Computed values

Crystal  Space group  Case  Method  Remark  Calculated E_gap [eV]
Ru₄Co  -  (0001) film, around 11 Å thick, {111} surface in the parent cubic setting, substitutional Cu on the outermost Ru sites  HISS  -  0.00
ZrTi2Ni9  R-3m  (0001) surface, 12.5 Å film  r2SCAN meta-GGA  -  0.00
TiCoSn  Pnma  (100) surface, 12.4 Å film  DFT-LDA  -  0.00
BaAuIn₂Ge  I4mm  (100) facet, film 7.0 angstroms in thickness  HSEsol  -  0.00
Y₃NiCu₂Al₃  P6̄2m  (101̄0) facet, film 12.0 angstroms in thickness  HSEsol  -  0.00
ZrSnTe4  P2/m  sheet, 2 layers  rVV10  -  0.00
HgPtCl₆  C2/m  sheet, 3 monolayers  HSE06+D3  -  2.53
cobalt tellurite  Pnma  -  HISS  not the ground state  4.61
CdZn₃S₂Se₂  Cm  (010) facet, film 5.9 angstroms in thickness  r²SCAN+D4  -  2.43
CsLiCu₂Br₄  I222  -  DD-RSH-CAM  -  5.84
SrCuO₆I  P312  -  HISS  -  3.32
LiO2Cl  P42/ncm  sheet, 3 layers  DFT-LDA  -  2.54
MoVC₂  -  (10-10) film, slab thickness of about 10 Å  HISS  -  0.00
NbCoCuIn  F4̄3m  (110) facet, film 8.7 angstroms in thickness  r2SCAN meta-GGA  -  0.00
HfZrTa₂Sn₂  Fmm2  -  optPBE-vdW  -  0.00
Ti₄ZnGeC₂  P6̄m2  (112̄0) facet, film 6.1 angstroms in thickness  r2SCAN meta-GGA  -  0.00
MnTe₂S₆  C2/m  sheet, layer count 1  rVV10  -  0.23
CaInF₆  Fm3̄m  -  HSE06 hybrid DFT  -  0.00
ScNbCo₂Sb₂  Pmn2₁  -  HSE06 hybrid DFT  -  1.23
Ta₂NbP  -  (010) film, ≈14-Å-thick layer, indices in the ordered crystal's lattice basis  HSE06 hybrid DFT  -  0.00
GaAl3AsPSb2  Cm  -  DD-PBE0  -  0.94
Ti2TaAl9  C2/m  (100) surface, 13.7 Å film  r2SCAN meta-GGA  -  0.00
Pt4PdCu4  I4/mmm  -  HSE06 hybrid DFT  -  0.00
Ta₄TiRu₇  P3m1  -  r2SCAN meta-GGA  -  0.00